Calculated properties

Within r²SCAN, YScAl2N4 in R3m (-2.4% biaxial strain in the (10-10) plane, other dimensions held) is found to have an energy relative to the unstrained structure of 22.63 meV atom⁻¹ and an avg. in-plane stress (+ = tension) of -14.65 GPa.
Within PET-MAD-S 1.6 (machine-learned potential), Ti4ZnInN2 in P-6m2 (-1% uniaxial strain along [1-100]) is found to have an energy relative to the unstrained structure of 0.990 meV atom⁻¹ and a uniaxial stress (tension positive) of -2.302 GPa.
Ga5PAsSb3 in R3m (+1.5% uniaxial strain along [11-20], other dimensions held) was studied in PBEsol, where its energy relative to the unstrained structure equals 1.795 meV atom⁻¹ and its uniaxial stress (tension positive) equals 1.503 GPa.
MgIn₂SeS₃ in P1 (+2.4% strain applied along the [100] axis) was studied in r²SCAN, where its energy relative to the unstrained structure equals 1.083 meV atom⁻¹ and its uniaxial stress (tension positive) equals 0.567 GPa.